Task: estimate the DFT-r2SCAN result for Ti2Ni2Zn3 (space group R-3m, #166).
Answer: elastic constant (C11) 223 GPa, elastic constant (C12) 106 GPa, elastic constant (C13) 77.4 GPa, elastic constant (C33) 222 GPa, elastic constant (C44) 29.7 GPa and elastic constant (C14) 14.0 GPa

Task: estimate the DFT-r2SCAN result for BaFe8As4 (space group I4/m, #87).
Answer: elastic constant (C11) 147 GPa, elastic constant (C12) 51.4 GPa, elastic constant (C13) 65.9 GPa, elastic constant (C33) 140 GPa, elastic constant (C44) 54.4 GPa and elastic constant (C66) 28.3 GPa

Task: estimate the r2SCAN+U result for Cs3Mn3V4O16 (space group P-1, #2).
Answer: elastic constant (C11) 85.2 GPa, elastic constant (C12) 27.0 GPa, elastic constant (C13) 17.6 GPa, elastic constant (C22) 108 GPa, elastic constant (C23) 20.7 GPa and elastic constant (C33) 50.0 GPa

Task: estimate the DFT-r2SCAN result for Pd3Pt3Sn2 (space group Pmmm, #47).
Answer: elastic constant (C11) 263 GPa, elastic constant (C12) 153 GPa, elastic constant (C13) 167 GPa, elastic constant (C22) 264 GPa, elastic constant (C23) 152 GPa and elastic constant (C33) 263 GPa